We ran PBEsol on Hg3 Se5 Te1 Zn3 in #156 and found that its incompressibility is 54 GPa.

When Cs1 F1 Rb2 Te1 in #123 is calculated with TASK, the effective mass of electrons is 0.43 m_e.